MgCd3AsSe2I in P1, triclinic was studied in DFT (PBEsol), where its mixing enthalpy with respect to I-4 Cd4AsSe2I and I-4 Mg4AsSe2I equals -2.876 meV per atom and its hole effective mass (harmonic mean over directions) equals 0.495 m_0.